Computed values

We ran r2SCAN+rVV10 on monoclinic AlIn6N7 [C2/m, monoclinic] and found that its mean atomic volume is 12.0 Å³/atom.

When trigonal GaBP2 [P3m1, trigonal] is calculated with PET-OMAD-S (machine-learned potential), the mean atomic volume is 15.5 Å³/atom.

When orthorhombic Sn3HfO8 [Pmmm, orthorhombic] (under biaxial strain of +1.5% in the (010) plane) is calculated with PBEsol, the total (electronic + ionic) dielectric constant is 15.7.

When a 2D form of TaHf2S2Se4 (+0.75% equibiaxial in-plane strain) is calculated with PBE, the density of states within about 0.2 eV of the Fermi energy is 0.314 states/eV per atom.

When orthorhombic AlGa3N3Sb [Pmm2, orthorhombic] is calculated with PET-OMAD-S (machine-learned potential) (remark: without LO-TO splitting), the highest Γ-point phonon frequency is 678 1/cm.

We ran SevenNet-0 (machine-learned potential) on hexagonal CuCo [P-6m2, hexagonal] and found that its E_form is 0.14 eV atom⁻¹.

We ran PET-OMat-S (machine-learned potential) on hexagonal Hf2MoC3 [P6_3mc, hexagonal] (+3% strain applied along the [11-20] axis) and found that its mean atomic volume is 14.7 Å³/atom.

When tetragonal W3SO12 [P4mm, tetragonal] (pressure: 4 GPa) is calculated with PET-OMat-S (machine-learned potential), the mean atomic volume is 13.2 Å³/atom.